PBEsol run on Ga7P2As4Sb in Cm, neutral Ga-on-As antisite (site 4 of 4), 42-atom cell, from the pure elements finished: energy of formation = 1.86 eV